DFT results

PET-OMat-S (machine-learned potential) predicts that hexagonal Mn3Ge [P6_3/mmc] has a mean atomic volume of 11.6 Å³ per atom.

PBE gives tetragonal TlGaF4 [I-4m2] a bulk modulus K of 19 GPa.

PBEsol predicts that A15 V3Al (no spin) has a density of electronic states g(E) within roughly 0.2 eV on either side of the Fermi level of 1.907 states/eV per atom and a relative energy vs. FM start of 0.39 meV per V atom.

PBEsol gives wurtzite AlN [P6_3mc] (-2.25% uniaxial strain along [11-20], other dimensions held) a theoretical minimum direct energy gap of 4.314 eV. Measurements on unstrained AlN (2H, P63mc) find a band gap of 6.2 eV (300 K).

optB86b-vdW predicts that tetragonal Rb2Sn2H5Br [P4/mmm] (at 3 GPa) (remark: doubtful) has a density of electronic states g(E) within roughly 0.2 eV on either side of the Fermi level of 0.063 states/eV per atom.

PET-OMAD-S (machine-learned potential) predicts that cubic Sb2Pb2O7 [Fd-3m] (+1% uniaxial strain along [110]) has a strain energy per atom of 0.749 meV/atom and a uniaxial normal stress (compression negative) of 1.682 GPa.

PBEsol predicts that rhombohedral HfZrO4 [R-3m] has a formation energy per atom of -3.57 eV/atom.

r2SCAN gives rhombohedral Hf3Ti3N4 [R32] (at 4 GPa) a mean atomic volume of 12.3 Å³ per atom.